{"formula": "hydrogen interstitial in low-density a-InGaZnO4 with a density of 5.53 g cm⁻³", "case": "168-atom supercell, sample 1", "xc": "r2SCAN + transition-state theory", "remark": "a learned potential made the glass; the activation energy is too high, to judge by measurements", "effective activation energy of defect diffusion, charge state +1, 100 to 400 °C [eV]": 1.11, "log10 of the Arrhenius prefactor of the diffusivity in cm²/s for charge +1 between 100 and 400 °C": -1.4}